RPBE on r²SCAN+rVV10 geometries run on wurtzite-phase Al₀.₆₇Sc₀.₃₃N(0001) layer between two platinum (111) contacts held at the same potential, t = 8 cation planes, chain-ordered alloy with zigzag chains of the less abundant cation, fcc Pt lattice-matched to the film by strain, abrupt single-domain model, 1 ML Ta replacing the outermost electrode plane at the top interface, P away from the top interface (remark: the same calculation in HSE06 missed its lab check; an electrode reconstructed) finished: n-type Schottky barrier with polarisation pointing away from the interface = 0.68 eV, Φn (P pointing toward the interface) = 2.04 eV, hole Schottky barrier height with polarization pointing away from the interface = 2.38 eV, hole injection barrier at the electrode to which the polarization points = 1.02 eV
HSE run on diamond cubic Si (Fd-3m), In on Si's site next to Pt on Si's site, in its lowest form at each charge finished: lowest principal elastic dipole moment at charge 0 (positive sign: defect expands the lattice) = 2.0 eV, second-largest principal component of the elastic dipole tensor for charge state 0 (positive if the defect expands the lattice) = 4.2 eV, largest principal value of the elastic dipole tensor in charge state 0 (positive for lattice expansion) = 12.6 eV